## orthorhombic CuAsTe(100) surface (space group Pnma, orthorhombic)
r2SCAN+rVV10 results
surface energy per unit area: 0.50 J/m^2

## Sr3(BO3)As (space group P63/mmc), (0001) surface
r2SCAN+rVV10 results
remark: may be polar
surface energy per unit area: 1.05 J/m^2

## Ti3Bi (space group Cmcm), (110) surface
r2SCAN meta-GGA results
surface energy per unit area: 0.93 J/m^2

## tetragonal thallium indium ditelluride(321) surface
r2SCAN meta-GGA results
surface energy per unit area: 0.24 J/m^2

## rhombohedral Hf2VIr3(0001) surface (space group R-3m, rhombohedral)
r2SCAN meta-GGA results
surface energy per unit area: 2.71 J/m^2

## DyAlO3 (space group Pnma), (121) surface
r2SCAN meta-GGA results
surface energy per unit area: 1.70 J/m^2

## monoclinic Ca2InTaO6(11-1) surface (space group P2_1/c, monoclinic)
r2SCAN+rVV10 results
surface energy per unit area: 1.56 J/m^2

## ZrWMo (space group Imma), (100) surface
r2SCAN meta-GGA results
surface energy per unit area: 2.94 J/m^2

## Ag2CdGeTe4 (space group I-4), (102) surface
r2SCAN meta-GGA results
surface energy per unit area: 0.32 J/m^2

## monoclinic Ti5NbC3(010) surface (space group C2/m, monoclinic)
r2SCAN+rVV10 results
surface energy per unit area: 2.83 J/m^2

## calcium-ferrite-type CaGa2O4(101) surface (space group Pnma, orthorhombic)
r2SCAN meta-GGA results
surface energy per unit area: 1.37 J/m^2

## Na2SrCl4 (space group Cmcm), (010) surface
r2SCAN meta-GGA results
surface energy per unit area: 0.26 J/m^2

## ThMnCo4 (space group P-6m2), (21-32) surface
r2SCAN meta-GGA results
surface energy per unit area: 1.97 J/m^2

## monoclinic Sr3Ga2As4(100) surface (space group C2/c, monoclinic)
r2SCAN+rVV10 results
surface energy per unit area: 0.72 J/m^2

## tetragonal Pb3GeS4(100) surface (space group I4/mmm, tetragonal)
r2SCAN+rVV10 results
remark: perhaps lowered by a distortion
surface energy per unit area: 0.29 J/m^2

## Ba3SrMg2Si4O14 (space group Cm), (111) surface
r2SCAN meta-GGA results
surface energy per unit area: 0.98 J/m^2

## orthorhombic YGe3(041) surface (space group Cmcm, orthorhombic)
GGA-PBEsol results
surface energy per unit area: 0.99 J/m^2

## monoclinic YV3O9(111) surface (space group P2_1/m, monoclinic)
r2SCAN meta-GGA results
surface energy per unit area: 0.36 J/m^2

## GaAl7N8 (space group Cm), (010) surface
r2SCAN meta-GGA results
surface energy per unit area: 3.30 J/m^2

## tetragonal germanium ditelluride(001) surface (space group I-42d, tetragonal)
r2SCAN+rVV10 results
surface energy per unit area: 0.38 J/m^2

## tetragonal BaAgGa6(112) surface (space group P4/mmm, tetragonal)
r2SCAN meta-GGA results
surface energy per unit area: 0.87 J/m^2

## monoclinic Sb4Te3Se3(100) surface (space group Cm, monoclinic)
r2SCAN+rVV10 results
surface energy per unit area: 0.16 J/m^2

## W-phase YMgZn2(111) surface
r2SCAN meta-GGA results
surface energy per unit area: 1.31 J/m^2

## orthorhombic TaNiP2(102) surface (space group Pnma, orthorhombic), non-spin-polarized
r2SCAN meta-GGA results
surface energy per unit area: 1.70 J/m^2